{"formula": "5-layer stack of BN in Ab Bc Ab Ba Ab stacking", "case": "stacking written from the bottom layer up, anion sites capitalized", "xc": "DFT-LDA", "remark": "not checked against measurements", "valence band edge referenced to the upper vacuum level [eV]": -6.126, "conduction band minimum relative to the top vacuum level [eV]": -1.996}
{"formula": "SiI₂N(C(CH₃)(NCH(CH₃)₂))(CH(CH₃)₂)* → iPr-amd* + SiI₂* on the Si-terminated CoSi₂(111) surface", "case": "iPr-amd: N,N'-diisopropylacetamidinate", "xc": "harmonic transition-state theory on optB88-vdW//rev-vdW-DF2", "remark": "the same calculation in rev-vdW-DF2 missed its lab check on barriers", "log10 of the rate constant of the forward reaction in s⁻¹ at 200 °C": 3.5, "log10 of the rate constant of the forward reaction in s⁻¹ at 300 °C": 5.1, "log10 of the rate constant of the forward reaction in s⁻¹ at 400 °C": 6.3, "log10 of the reverse reaction rate per site in s⁻¹ at unit coverages and 300 °C": 4.0}
{"formula": "indium cluster (n = 3) on a monolayer WSe₂ support", "case": "most favorable stacked or standing-up configuration", "xc": "r²SCAN+rVV10", "d_min(In-In) in the cluster [Å]": 2.93, "min. distance to a surface selenium atom [Å]": 3.10, "Q_Bader of the cluster [e]": 0.36, "Σm_Hirshfeld over the cluster atoms (spin only) [Bohr magnetons]": 2.3, "cluster adhesion energy referenced to the unrelaxed gas-phase cluster in its supported shape (positive means bound) [eV]": 0.82}
{"formula": "zinc-blende SiGe", "sg": "F-43m", "case": "vacancy of Ge, an ordered alloy, charge -2, spin 1, about D2d symmetry, nucleus: Si with 4 Ge at 2.40 to 2.41 Å, 4.19 Å from the atom with the most spin, mean of 8 alike", "xc": "DD-PBE0 on HSE06 geometries", "remark": "a lower, rearranged state exists; the state is in doubt", "net unpaired spin inside the atomic Voronoi polyhedron [electrons]": 0.018}
{"formula": "silicon dangling bond with two Si neighbors and one O neighbor, near the interface between Si(001) and SiO₂", "case": "1.2 Å into the Si from interface 1, total charge 0, reaction: Si• + NH3 → Si-NH2 + H", "xc": "HSE", "remark": "one path at one site in one model; the released atom ends up bonded, not free; an end point may not be fully relaxed; not checked against measurements", "initial-state energy, EIS, with the lone neutral dangling bond and NH₃ in the gas phase as the energy zero [eV]": 0.12}
{"formula": "layered hexagonal phase of Ga₀.₇₅Sc₀.₂₅N with an indium cation fraction of 2.08%, constrained to stay flat", "case": "fully relaxed Ga₃₅Sc₁₂InN₄₈ supercell, one special quasi-random structure", "xc": "GGA-PBEsol", "remark": "not checked against measurements", "lattice parameter a [Å]": 3.425, "cell length c [Å]": 4.580}
{"formula": "amorphous InGaZnO₄ with a low mass density of 5.53 g cm⁻³", "case": "In atom (bonded to 4 O; to 5 O without the defect; 2.19 Å from the defect) at an O vacancy (charge 0; the missing O was bonded to 1 In, 1 Ga and 2 Zn; nearest metals Ga at 1.6 Å, Zn at 1.8 Å, In at 2.2 Å, Zn at 2.6 Å and Ga at 3.5 Å)", "xc": "r²SCAN", "remark": "not checked against measurements; a learned potential made the glass; with the core hole its sign may differ", "initial-state In 1s core-level binding energy shift relative to the In average in the defect-free film [eV]": 0.48, "change in the atom's initial-state In 1s binding energy on introducing the defect [eV]": 0.42}
{"formula": "a free-standing (010) film of 8 cation layers cut from polar orthorhombic (Pca21) ZrO2", "case": "polar axis c, with 2 × (O replaced by 2 F) on each face per 27 Å² cell", "xc": "r²SCAN+rVV10", "remark": "not checked against measurements; the k-mesh can miss a band edge", "ionization energy averaged over both surfaces [eV]": 7.83, "electron affinity χ (two-surface average) [eV]": 3.52, "calculated VBM–CBM gap (counting any surface states) [eV]": 4.31}
{"formula": "pre-reaction complex of the gas-phase ligand exchange Ga(CH₃)₃ + AlI₃ → Ga(CH₃)₂I + Al(CH₃)I₂", "case": "singlet state", "xc": "PBE0-D3(BJ)//ωB97X-D3(BJ)", "remark": "not checked against measurements", "enthalpy change from the free reactants at 298 K [kJ/mol]": -46.0}
{"formula": "indium nitride", "case": "Crᵢ defect", "xc": "HSE", "remark": "this charge state isn't settled", "nearest-neighbor Cr-N distance (charge state +3) [Å]": 1.95}
{"formula": "reaction InOBr(g) → InBr(g) + O(g)", "xc": "B2GP-PLYP-D3(BJ)//ωB97X-D3(BJ)", "remark": "not checked against measurements", "bond dissociation energy at 0 K [eV]": 2.24}
{"formula": "amorphous In-Ga-Zn oxide (In:Ga:Zn = 5:1:3)", "case": "O atom (bonded to 2 In and 2 Zn; 3.12 Å from the defect) at interstitial H (charge +1; as a hydroxyl; nearest metals In at 2.5 Å, In at 2.7 Å, Zn at 2.8 Å, In at 2.9 Å and In at 3.0 Å)", "xc": "r²SCAN", "remark": "such values missed their lab check; a learned potential made the glass; the sign means little, as η is near 1", "oxygen-17 quadrupolar coupling C_Q [MHz]": 3.12, "EFG asymmetry parameter η": 0.92}
{"formula": "the aqueous conversion of [WO2(H2PO4)(OH)(H2O)2] (distorted octahedral, singlet, ligand bound by 1 phosphoryl O, protonated at phosphoryl O ×2) to [WO(H2PO4)(OH)3(H2O)] (octahedral, singlet, ligand bound by 1 phosphoryl O, protonated at phosphoryl O ×2)", "case": "balanced by liquid water; ligand, in any protonation state: phosphate", "xc": "ωB97M-V/SMD//B3LYP-D4 with no outer waters", "remark": "not checked against measurements", "standard-state Gibbs free energy change (25 °C) [kJ/mol]": 9.4}
{"formula": "gas-phase dissociative ionization e⁻ + Rh(allyl)2 → Rh(allyl) + allyl⁺ + 2 e⁻", "xc": "B2GP-PLYP-D3(BJ)//ωB97X-D3(BJ)", "remark": "not checked against measurements", "thermochemical reaction threshold ΔE(0 K) [eV]": 10.53}
{"formula": "amorphous multicomponent oxide with In, Ga and Zn cations in a mole ratio of 10:1:1", "case": "In atom (bonded to 6 O at 2.12 to 2.39 Å), melt-quench model no. 1, without defects", "xc": "r²SCAN", "remark": "such values missed their lab check, which had only other elements; a learned potential made the glass", "¹¹⁵In nuclear quadrupole coupling constant (C_Q) [MHz]": -196, "EFG asymmetry parameter η": 0.31}
{"formula": "conversion of adsorbed WOCl₄ and adsorbed SiCl₃ into adsorbed WOCl₃ and adsorbed SiCl₄ on Si-terminated tetragonal WSi₂(112)", "xc": "optB88-vdW//rev-vdW-DF2", "remark": "the same calculation in rev-vdW-DF2 missed its lab check; a lower path, on which other bonds change too, may exist; the barrier may be far too high, as the path may not begin at the reactant's lowest pose; further bonds break past the saddle", "ETS − EIS, with the reactants adsorbed separately as the initial state [eV]": 2.53}
{"formula": "the first intermediate in the aqueous cleavage of the Sn-O bond of Sn(OH)3-OIn(OH)2(H2O) (a cluster model of an oxide of In, Ga, Zn or Sn, such as IGZO or ITO) by HF2⁻", "case": "3 further explicit waters, etchant at 1 mol/L, a path on which the metal first binds the new group; at this point: with the bond whole and a new group other than water on the metal", "xc": "B3LYP-D4/C-PCM", "r(Sn–O_leaving) [Å]": 2.151, "Sn-F bond length (entering group) [Å]": 2.047, "angle between the newly formed bond and the leaving-group bond [deg]": 173}
{"formula": "monoclinic HfO2", "sg": "P21/c", "case": "interstitial W, charge +1, spin 1/2, about C1 symmetry, nucleus: Hf with 7 O at 2.07 to 2.31 Å and 1 W at 2.59 Å, 2.59 Å from the atom with the most spin", "xc": "HSE", "remark": "hardly checked against measurements for such a metal; the isotropic part lacks core polarization", "isotropic hyperfine coupling constant of ¹⁷⁷Hf [MHz]": 3.76, "¹⁷⁷Hf dipolar HFC A_dip (A∥ = A_iso + 2A_dip) [MHz]": 1.22}
{"formula": "Ti(C₂H₅)Br₃_ad → Ti(C₂H₄)Br₃_ad + H_ad on Al-terminated γ-TiAl (110)", "xc": "rev-vdW-DF2", "remark": "this method missed its lab check; further bonds break past the saddle", "Ea from the adsorbed reactant [eV]": 0.94}
{"formula": "clean RuAl(110) slab", "case": "Cl atom (bonded to Mo, and to Ru of the surface) of intact adsorbed MoOCl4, 1.00 nm⁻² coverage", "xc": "RPBE ΔSCF on r²SCAN+rVV10 geometries", "remark": "its lab check passed, but had no case like this; at best metastable, as a reacted form is lower", "binding energy of the Cl 2p3/2 photoemission line (zero at the Fermi level, calibrated using one measured line) [eV]": 198.38}
{"formula": "α-arsenic telluride", "case": "Mg_As defect, 4i site, CN = 6 (Te), d_avg = 2.88 Å, each μ equal to that of the pure element", "xc": "r²SCAN+rVV10 with HSE06 band edges", "remark": "not checked against measurements", "formation energy with the Fermi level at midgap [eV]": -1.75, "equilibrium charge state for a mid-gap Fermi level [e]": -1}
{"formula": "2-atom Sn cluster on the Ta(110) surface", "case": "lowest-energy structure found, unreacted with the surface", "xc": "r²SCAN+rVV10", "remark": "this method missed its lab check", "energy gain per atom on clustering of isolated adatoms (positive if clustering is favorable) [eV]": 0.16, "dissociation energy for loss of one atom as an isolated adatom [eV]": 0.33, "Eb/n relative to isolated gas-phase atoms (positive = bound) [eV]": 4.50}
{"formula": "adsorbed MoO(CH₃)Cl₂ on Mo(110)", "xc": "rev-vdW-DF2", "remark": "a bond is so stretched that an adsorbate may be little more than its pieces; some starts fell apart, so it may be short-lived", "longest C-H bond length in the adsorbate [Å]": 1.15, "length of the Mo–Cl bond in the adsorbed state [Å]": 2.47, "length of the Mo–O bond in the adsorbed state [Å]": 1.88}
{"formula": "SiClCH3 adsorbed on Si-terminated Mo5Si3(110)", "xc": "RPBE//rev-vdW-DF2", "remark": "the same calculation in rev-vdW-DF2 missed its lab check", "formation energy referenced to gas-phase CH₄, SiH₄, HCl and H₂ [eV]": -0.81}
{"formula": "tungsten trioxide", "sg": "P2₁/c, no. 14", "case": "Si_O defect, 4e position, CN = 2 (W), average neighbour distance 1.97 Å", "xc": "DD-RSH-CAM", "remark": "this charge state isn't settled", "nearest-neighbor Si-O distance (charge state +4) [Å]": 1.61, "Si off-site displacement, q = +4 [Å]": 1.42, "nearest-neighbor Si-O distance (charge state +3) [Å]": 1.61, "Si off-site displacement, q = +3 [Å]": 1.36}
{"formula": "hydrogenated amorphous silicon nitride (SiN:H) with 20% H (modelled as Si44N62H26)", "case": "reaction Si-H + HBr → Si-Br + H2 of one molecule with one Si-H bond, at one 1.48 Å bond picked as typical, with the attacked Si bonded to 1 H and 3 N, and the leaving H to 1 Si", "xc": "transition-state theory on r²SCAN+rVV10", "remark": "not checked against measurements; the glass is a bond-switching model; may be several orders of magnitude too high; no tunnelling or back reaction", "log10 of the rate constant in s⁻¹ from the pre-reaction complex at 25 °C": -10.4, "log₁₀ k_eff (effective rate per bond in s⁻¹, equilibrium with 1 bar gas, 25 °C)": -25.4}
{"formula": "clean (111) facet of Cu", "case": "reaction [CH3S]* + Ru(EtCp)2 → EtCp* + [CH3S]Ru(EtCp)* (Ru(EtCp)2 = bis(ethylcyclopentadienyl)ruthenium) at a full inhibitor layer of methanethiol (bound by MeSH → CH3S* + ½ H2; 6.1 per nm²), simulation cell cross-section 1.48 nm²", "xc": "optB88-vdW//r²SCAN+rVV10", "remark": "not checked against measurements; a product has no bond to the surface, and might desorb", "ΔEr for forming the adsorbed products from the non-interacting reactants [eV]": 0.57}
{"formula": "aniline adsorbed on amorphous Si2N2O with 1.7 NH2, 3.4 OH and 3.4 NH per nm²", "case": "0.85 intact molecules per nm²", "xc": "r²SCAN+rVV10", "remark": "one small patch, and a learned potential made the glass; the surface is metastable, as it has a lower form", "shortest H-bond distance r(H···N), surface O-H donor [Å]": 1.60, "largest change in C–N bond distance upon adsorption [Å]": 0.019, "largest change in N–H bond distance upon adsorption [Å]": 0.012}
{"formula": "single Sn atom on S-deficient freestanding monolayer 1H-MoS₂, one S atom removed from the top surface", "xc": "RPBE on r²SCAN+rVV10 geometries", "remark": "the same calculation in r2SCAN+rVV10 missed its lab check", "binding energy at the most stable site, relative to the free atom (positive = bound) [eV]": 2.50, "penetration transition-state energy vs. free atom [eV]": 4.67, "energy of the most strongly bound site measured from the adatom state on the pristine sheet [eV]": -1.87, "energy of the penetration transition state referenced to the adatom on the pristine sheet [eV]": 5.31}
{"formula": "TiN (100), bare", "case": "reaction [C4H9S]* + WCl5 → Cl* + [C4H9S]WCl4 at a full inhibitor layer of butanethiol (bound by BuSH → C4H9S* + ½ H2; 5.6 per nm²), less one molecule per cell,, 1.78 nm² periodic slab, gas held at 10 Pa", "xc": "transition-state theory on rev-vdW-DF2//r²SCAN+rVV10", "remark": "not checked against measurements; from a constrained structure, not a true saddle; in the adsorbed product the ligand only bridges to the surface; other bonds change too; the reference layer relaxed to a lower form; the top may be a constrained point on the way into the layer; with estimated vibrations", "decadic logarithm of the reverse reaction rate constant, k in s⁻¹, at 400 °C": 6.3}
{"formula": "zinc-blende AlP", "sg": "F-43m", "case": "vacancy on P's site, charge +1, no free-carrier scattering, 1e20 defects/cm³", "xc": "r²SCAN + T-matrix and Boltzmann transport", "remark": "this method missed its lab check on dopants that give free carriers; the defect's scattering is probably a little low; a lower structure may have been missed; this charge state may not be the stable one; rough, as an atom is too loosely held to be harmonic", "kL (T = 200 K) [W/m-K]": 46.8, "kL (T = 400 K) [W/m-K]": 29.0, "kL (T = 600 K) [W/m-K]": 21.6}
{"formula": "gas-phase reaction La(acac)3 → La(acac)2 + acac", "case": "acac: acetylacetonato", "xc": "a collision-limit estimate on PBE0-D3(BJ)", "remark": "not checked against measurements", "upper bound on log10(k∞/s⁻¹) at 200 °C": -31.1, "upper bound on log10(k∞/s⁻¹) at 300 °C": -22.0, "upper bound on log10(k∞/s⁻¹) at 400 °C": -15.6}